| Formula | Symmetry | System | Theory | Remark | Result |
|---|---|---|---|---|---|
| diamond (carbon) | - | (111) face, 4.1 Å film, hydrogen-capped | HSE06 hybrid DFT | - | ionisation energy 4.77 eV |
| ordered Ge0.25Sn0.25Si0.5O2 | P3 | - | DFT (PBE) | doubtful: the cell and its end members may not have kept one structure | alloy formation enthalpy from the P3 parent compounds GeSi3O8 and GeSn3O8 3.648 meV per atom |
| BeMgO2 | P3m1 | (11-20) face, 9.1 Å film | HSE06@PBE | - | calculated direct band gap 5.103 eV |
| PtNiSi2 | P4mm | (110) surface, 4.6 Å film | DFT (PBEsol) | - | γ_surf 0.97 J/m² |
| SnGe2N4 | I-42d | - | MACE-MPA-0 (machine-learned potential) | - | average volume per atom 12.9 Å^3/atom |
| Hf3TaSe7Te | P3m1 | neutral Ta interstitial, 36-atom cell, from the pure elements | DFT (PBE) | doubtful: it includes the strain energy of another functional's geometry | formation enthalpy 1.44 eV |
| HfTi3O8 | Pm | neutral H interstitial, 24-atom cell, from the pure elements | DFT-LDA | - | formation enthalpy 0.60 eV |
| C15 HfZn2 | Fd-3m | hafnium-site molybdenum (Mo_Hf), 1 in 8 | PET-OMat-S (machine-learned potential) | - | substitution energy 0.57 eV |